1. Lu$_{2}$O$_{2}$Se [P$\bar{3}$m1, no. 164], (11$\bar{2}$0) slab, 3.7 Å thick: PBEsol+D3 computed band gap 2.14 eV
2. Mg$_{3}$Sc$_{3}$CuGe$_{2}$ [P$\bar{6}$2m, no. 189], (10$\bar{1}$0) slab, 6.0 Å thick: vdW-DF-C09 work function 2.96 eV
3. V$_{5}$W$_{2}$Cr [I4/mmm, no. 139]: HISS computed band gap 0.00 eV
4. Ti$_{5}$Cu [Cmmm, no. 65], Li-for-Cu substitution (LiCu), 1 in every 6 substituted: r2SCAN+rVV10 density of states within about 0.4 eV of the Fermi level 1.359 states/eV per atom
5. AgInTe2 [I-42d], I substituting for Te, 1 in 16: PET-OMAD-S+D3(BJ) (machine-learned potential) substitution energy -0.21 eV
6. Ti$_{5}$Pt$_{3}$ [Cmmm, no. 65]: mBEEF density of states within about 0.4 eV of the Fermi level 1.145 states/eV per atom
7. Sc$_{2}$SbTe [P4/mmm, no. 123], (110) slab, 11.6 Å thick: r2SCAN+SOC density of states within about 0.2 eV of the Fermi level 0.557 states/eV per atom
8. Ti$_{6}$Ga$_{2}$C [Fm$\bar{3}$m, no. 225], Al-for-Ga substitution (AlGa), 1 in every 8 substituted: r2SCAN meta-GGA density of states within about 0.4 eV of the Fermi level 0.907 states/eV per atom, spin polarisation near the Fermi level -13.16 %, net spin moment of the cell 12.21 μB, largest spin moment on one atom 0.319 μB
9. Rh$_{3}$Cu$_{4}$ [I4/mmm, no. 139], (110) slab, 7.5 Å thick: DFT (PBEsol) surface energy 2.32 J/m2
10. Sr$_{3}$MgP [Pm$\bar{3}$m, no. 221], neutral Mg-on-Sr antisite (MgSr), cell size N$_{atoms}$ = 40: rSCAN density of states within about 0.4 eV of the Fermi level 0.817 states/eV per atom
11. ScNi2P2 [P-3m1], neutral Ni vacancy, 30-atom cell: r2SCAN meta-GGA density of states within about 0.4 eV of the Fermi level 0.699 states/eV per atom
12. AgSeSTaO$_{7}$ [Ama2, no. 40]: HSE06+D3 density 5.395 g/cm³, mean distance to the nearest neighbour 1.738 Å, lattice constant a 7.194 Å, lattice constant b 7.953 Å, lattice constant c 11.02 Å, mean distance from Se to its 3 nearest neighbours 1.704 Å
13. ZnTe [P6$_{4}$22, no. 181], (11$\bar{2}$0) slab, 7.1 Å thick: HSE06 hybrid DFT ionization potential 5.18 eV [experiment: ZnTe (F-43m): ionisation energy 5.79 eV]
14. Ta2PdS6 [C2/m]: HSE06+D3(BJ) density of states within about 0.4 eV of the Fermi level 0.048 states/eV per atom
15. BeZn$_{2}$S$_{3}$ [Imm2, no. 44], (010) slab, 5.5 Å thick: DFT-LDA ionization potential 6.07 eV
16. Cs2VCl4Br2 [I4/mmm]: DFT (PBEsol) density of states within about 0.4 eV of the Fermi level 0.453 states/eV per atom, spin polarisation near the Fermi level 99.18 %, largest spin moment on one atom 0.978 μB